formula & symmetry & functional & remark & electron-phonon coupling λ with 0.05 electrons per atom in r2SCAN & logarithmic mean energy of the phonons that couple with 0.05 electrons per atom in r2SCAN [meV] & superconducting temperature by anisotropic theory with 0.05 electrons per atom in r2SCAN [K] & superconducting temperature with 0.05 electrons per atom in r2SCAN [K] \\
\hline
perovskite calcium stannate & - & r2SCAN meta-GGA & - & 0.449 & 36.0 & 2.7 & 2.7 \\
trigonal Pb$_2$Sb$_2$Te$_5$ & No. 164 & r2SCAN meta-GGA & the doped crystal may be unstable & 0.53 & 7.6 & 1.2 & 1.1 \\
trigonal BaMg$_2$Sb$_2$ & No. 164 & r2SCAN meta-GGA & - & 0.164 & 13.2 & 0.0 & 0.0 \\
orthorhombic CdInNO & No. 29 & r2SCAN meta-GGA & - & 0.113 & 27.2 & 0.0 & 0.0 \\
rhombohedral Sb$_2$SnTe$_4$ & No. 166 & r2SCAN meta-GGA & - & 0.76 & 7.6 & 3.8 & 3.6 \\
orthorhombic sulphur dioxide (SO$_2$) & No. 41 & r2SCAN meta-GGA & - & 0.55 & 8.8 & 2.2 & 1.6 \\
orthorhombic inverse perovskite OSiSr$_3$ & - & r2SCAN meta-GGA & - & 0.178 & 13.5 & 0.0 & 0.0 \\
rhombohedral InSbTe$_3$ & No. 160 & r2SCAN meta-GGA & - & 0.59 & 7.4 & 1.7 & 1.8 \\